DFT results

We ran PBEsol on HSE06 geometries on Hg on a lattice site in diamond (carbon) (charge +1, spin 3/2, about Td symmetry, nucleus: C with 4 C at 1.52 to 1.55 Å, 2.27 Å from the atom with the most spin, mean of 12 alike) and found that its A_iso(¹³C) is 9.45 MHz, its anisotropic ¹³C HFC A_aniso (A∥ = A_iso + 2A_aniso) is 1.69 MHz and its net unpaired spin inside the atomic Voronoi polyhedron is 0.038 electrons. We ran DD-PBE0 on HSE06 geometries on a pair made of Si-site vanadium and Si-site Mg in 4H-carborundum (P63mc) (4H polytype, charge +1, spin 1, on the hexagonal site of Si and the quasi-cubic site of Si, about Cs symmetry, nucleus: C with 4 Si at 1.88 to 1.90 Å, 2.9 Å from the atom with the most spin, mean of 2 alike) and found that its A_iso(¹³C) is 4.40 MHz, its anisotropic ¹³C HFC A_aniso (A∥ = A_iso + 2A_aniso) is 3.16 MHz and its net unpaired spin inside the atomic Voronoi polyhedron is 0.058 electrons.